crystal; case; theory; remark; result
distorted, bare (100) slab of cubic TaN; "C atom (bonded to 3 H and C; one of 2 alike) of intact adsorbed iPrOH, coverage 0.65 per nm²"; r²SCAN+rVV10; "the thin slab distorts; the surface is metastable, as it has a lower form"; "d_C-H 1.09 Å; C-C bond distance 1.51 Å; height h above the top non-H atom of the adsorbate-free slab 3.1 Å"
the gas-phase reaction Zr(N(CH3)2)4 + Si(NH2)4 → Zr(NHSi(NH2)3)(N(CH3)2)3 + HN(CH3)2; "second reactant: a molecular model of an amino group; surface modeled: silicon nitride"; transition-state theory with Eckart tunneling on PBE0-D3(BJ)//ωB97X-D3(BJ); "not checked against measurements; another of the model's groups binds in the highest saddle, which may lie too low; overstated, as the saddle lies below the reactants"; "log10 of the bimolecular rate constant in cm³/(molecule·s) at 100 °C (high-pressure limit) -14.1; log10 of the bimolecular rate constant in cm³/(molecule·s) at 200 °C (high-pressure limit) -14.5; log10 of the bimolecular rate constant in cm³/(molecule·s) at 300 °C (high-pressure limit) -14.8; log10 of the bimolecular rate constant in cm³/(molecule·s) at 400 °C (high-pressure limit) -14.9"
polar orthorhombic (Pca21) Hf0.5Zr0.5O2 with Y on 6.25% of the cation sites and Ta on 6.25% of the cation sites; stress-free, one quasi-random Hf14Zr14Y2Ta2O64 cell, uniform polarization reversal with oxygen crossing the cation planes, through Pbcm; LDA; "the same calculation in r2SCAN+rVV10 missed its lab check; real films switch at far lower fields"; "intrinsic coercive field from max. dE/dP along the path, forward switching 17.0 MV/cm; backward-switching intrinsic E_c, from the steepest gradient of the energy–polarization path 17.1 MV/cm"
gas-phase reaction GeCl4 + HF → GeFCl3 + HCl; -; ωB97M(2)//PBE0-D3(BJ); -; molar enthalpy of reaction, Δ_rH_m, at 298 K 3.5 kJ mol⁻¹
ion-pair production in the gas phase (e + FeCl₂(CO)₂ → FeCl(CO)₂⁺ + Cl⁻ + e); -; ωB97M-V//ωB97X-D3(BJ); not checked against measurements; reaction threshold energy from thermochemistry at 0 K 7.59 eV
krypton–ruthenium neutral-atom pair in isolation; lowest electronic state found, spin-unrestricted; scalar-relativistic r²SCAN; the basis may hold a barely bound electron too tightly; expectation value of S² at a separation of 0.35 Å 1.00
pristine Ru(0001); "reaction IMe → C5H7N2* + H* (by C-H scission; IMe = 1,3-dimethylimidazol-2-ylidene), 1.01 nm² cell"; RPBE//r²SCAN+rVV10; not checked against measurements; energy of the adsorbed products relative to the separated reactants, with surface annealing -1.45 eV
gas-phase ion-pair formation e⁻ + Ru(Me-amd)2(CO) → Ru(Me-amd)2⁻ + CO⁺ + e⁻; Me-amd: N,N'-dimethylacetamidinato; ωB97M-V//ωB97X-D3(BJ); "not checked against measurements; the double hybrid and the other functionals disagree"; reaction threshold energy from thermochemistry at 0 K 15.49 eV
amorphous TiO₂ film surface with an areal OH density of 4.1/nm²; "reaction O-[C6H11]* + MoCl5 → O-MoCl4* + [C6H11]Cl at a full inhibitor layer of 3-hexyne (bound by hexyne + H* → C6H11*; 2.7 per nm²), 1.46 nm² cell, gas at 10 Pa"; transition-state theory on r²SCAN+rVV10; "not checked against measurements; an unconfirmed saddle; one patch of a glass that a learned potential made; the separated products may be too high; with estimated vibrations"; "log₁₀ of the net reaction rate per surface site (s⁻¹) at 250 °C, side reactions ignored -5.5; log₁₀ of the net reaction rate per surface site (s⁻¹) at 400 °C, side reactions ignored -4.6; log₁₀ of the net reaction rate per surface site (s⁻¹) at 550 °C, side reactions ignored -4.0"
the reactant complex of the gas-phase reaction Mo(cyclo[CH2CHCHCHCHCHCH])(CO)2 + Si(OH)2(OSiH3)2 → MoH(cyclo[CH2CHCHCHCHCHCH])(OSi(OH)(OSiH3)2)(CO)2; "singlet; second reactant: a molecular model of a geminal silanol; surface modeled: silica"; ωB97X-D3(BJ); -; "d(H–O) for the bond broken by the reaction 0.96 Å; MBO of the H–O bond that breaks in the reaction 0.93; r_Mo–H (bond formed during the reaction) 4.63 Å; Mayer bond order of the new Mo–H bond made by the reaction 0.00; r_Mo–O (bond formed during the reaction) 4.58 Å; Mayer bond order of the new Mo–O bond made by the reaction 0.00"
Ga_Rh in RhSi(011) (structure type MnP, Si termination, depth 0.8 Å); axes b < a < c; rev-vdW-DF2; this method missed its lab check on pure metals; substitution energy E_sub with GaH₃ gas minus 3/2 H₂ as the Ga reservoir and solid Rh as the Rh reservoir -0.05 eV
gas-phase reaction ZnMe(SiH3) → ZnMe + SiH3; -; PBE0-D3(BJ); -; "bond strength as the dissociation enthalpy at T = 298 K 280.0 kJ mol⁻¹; reaction entropy at 298 K and 1 bar 141 J/(mol K)"
single Cu adatom at an A-type step on Cu(111) with In in every other edge site; -; r²SCAN+rVV10; "the adatom is metastable, as it's lower once it enters or rearranges the surface; the added element's arrangement is assumed"; "d_NN(Cu) at the step foot 2.36 Å; Bader partial charge at the base of the step -0.02 e; unsigned Hirshfeld atomic spin moment at the foot of the step 0.00 Bohr magnetons"
gas-phase dissociation Zr(MeCp)(OMe)⁻ → Zr(MeCp)⁻ + OCH3; -; ωB97M-V//ωB97X-D3(BJ); "not checked against measurements; a ground state's spin is unsure; spin-contaminated"; energy of dissociation at 0 K 4.95 eV
O-deficient, Y-doped monoclinic ZrO₂ (P21/c), 12.5% of cation sites holding Y and 3.12% of O sites empty for charge neutrality; clamped to the polar phase's (001) plane at +2% biaxial strain, in its own lowest orientation, one quasi-random Zr28Y4O62 cell; r²SCAN+rVV10; -; "volumetric mass density 5.645 g/cm^3; effective polar phonon wavenumber 336 cm-1"
gas-phase reaction Ru(EtCp)(dmpd) → Ru(EtCp) + dmpd; dmpd: 2,4-dimethylpentadienyl; a collision-limit estimate on ωB97M(2)//PBE0-D3(BJ); "not checked against measurements; far from the other functionals"; "common logarithm of an upper bound on the high-pressure-limit rate constant in s⁻¹ at 200 °C -40.0; common logarithm of an upper bound on the high-pressure-limit rate constant in s⁻¹ at 300 °C -29.2; common logarithm of an upper bound on the high-pressure-limit rate constant in s⁻¹ at 400 °C -21.7"
GaN; Os atom occupying a Ga lattice site (Os_Ga), net spin 2 μB at charge +3 and 1 μB at charge +2; HISS; -; "generalized coordinate change ΔQ, charge states +3/+2 1.77 amu^½ Å; maximum ionic displacement between the +3 and +2 charge states 0.08 Å"
vacancy of Sn beside a vacancy of S in free-standing monolayer 1T-SnS2; -; r²SCAN+rVV10; "one charge is never the lowest in HSE06 (negative U); an unsure charge correction; such values missed their lab check"; "trap level E_t − E_v (−/2−) 2.04 eV; trap depth E_c − E_t (−/2−) -0.09 eV; charge-state transition energy E(-1/-2) on the absolute vacuum scale -5.07 eV"
charge-compensated Cr-doped tetragonal HfO₂ (P42/nmc) with Cr on 18.8% of cation sites and vacancies on 4.69% of O sites; stress-free, one quasi-random Hf26Cr6O61 cell; r2SCAN; "not checked against measurements; the tetragonal cell is distorted, and is tetragonal only on average"; "smallest pseudocubic lattice constant 5.032 Å; intermediate pseudocubic lattice parameter 5.038 Å; largest of the three pseudocubic cell lengths 5.108 Å"
the gas-phase reaction SiI3CH2CHCH2 → SiI2CH2CHCH2 + I; -; a collision-limit estimate on r²SCAN-D4//PBE0-D3(BJ) with Lindemann falloff; not checked against measurements; log10 of an upper bound on the rate constant in s⁻¹ at 300 °C, in 100 Pa of N₂ -8.1
pristine Mo(110); reaction Mo(NtBu)2(NMe2)2 → Mo(NtBu)2(NMe2)* + NMe2* (Mo(NtBu)2(NMe2)2 = bis(tert-butylimido)bis(dimethylamido)molybdenum), 1.54 nm² cell; optB88-vdW//r²SCAN+rVV10; not checked against measurements; energy of the adsorbed products relative to the separated reactants, with surface annealing -5.24 eV
interstitial O₂ in an amorphous In–Ga–Zn oxide with atomic ratio In:Ga:Zn = 3:1:2; at a site beside a void where it rests at charge 0 as a triplet O2 molecule, with O bonded to no metal, and O bonded to no metal; HSE06 (relaxed in HSE06); "a learned potential made the glass; not checked against measurements, and a related check on crystals missed; one site in one model; includes a lasting rearrangement of the glass"; effective Hubbard correlation energy U of the defect -0.67 eV
bare Ir(111) surface; "Cl atom (bonded to Mo, and to Ir of the surface; Cl-Mo 2.57 Å, Cl-surface Ir 2.38 Å; one of 2 alike) of intact adsorbed MoOCl4, coverage 0.98 per nm²"; r²SCAN on r²SCAN+rVV10 geometries; "partly dissociated, with a bond stretched by over 18%; at best metastable, as a reacted form is lower"; "atoms-in-molecules (AIM) charge on Cl in the ground state -0.43 e; Bader charge on core-ionised Cl, counting the hole's positive charge 0.02 e; core-hole-induced increase in the adsorbate's Bader electron count (overestimates CT) 0.70; difference between the highest and lowest initial-state Cl 2p3/2 shifts of like atoms 0.38 eV"
interstitial H in amorphous In2O3; -; HISS; "a learned potential made the glass; not checked against measurements"; standard deviation σ over samples of the transition energy level ε(+1/-1), based on the energetically preferred site of each charge state, with q = -1 limited to hydride geometries 0.15 eV